{"compound": "CuO2", "space_group": "Fd-3m", "system": "biaxial ε_∥ = -1%, (001) plane", "method": "PBE", "mean density of states in a window of roughly ±0.4 eV centred on E_F [states/eV per atom]": 0.740, "spin polarization near the Fermi level [%]": 56.26, "maximum spin magnetic moment on a single atom [Bohr magnetons]": 0.310, "strain energy [meV/atom]": -0.946, "average in-plane stress (σ_xx + σ_yy)/2 (tensile > 0) [GPa]": 0.426}